According to DFT-PBEsol, Hf6MoCu (space group Pmmm) has an elastic-constant Debye temperature T_D of 251.6 K.
At the TPSS level, B2 SrTe (under an applied pressure of 3 GPa) shows a photon energy at which the absorption coefficient reaches 10 μm⁻¹ of 1.780 eV, a reflectance at 589 nm of 29.50 %, a RI at 589 nm of 3.218, an extinction coefficient at 589 nm of 0.683, a RI at 193 nm of 1.782 and an extinction coefficient at 193 nm of 2.247. In experiments on SrTe (Fm-3m) at ambient pressure, the refractive index is 2.41 (at 589 nm).
According to DFT-PBEsol, BaSr3Zr4O12 (space group P-42m) (+0.5% biaxial strain in the (001) plane) has an E_strain of 0.574 meV atom⁻¹ and an average in-plane normal stress (+ tensile, − compressive) of 1.420 GPa.
According to DFT-r2SCAN, Nb3Pd4Si4 (space group Immm, no. 71) has a density of 8.083 g cm⁻³, an average nearest-neighbor distance ⟨d_NN⟩ of 2.451 angstrom, an a of 3.870 angstrom, a unit-cell parameter b of 6.763 angstrom, a cell parameter along the c axis of 12.82 angstrom and an average first-shell bond length around the Nb site of 2.871 angstrom.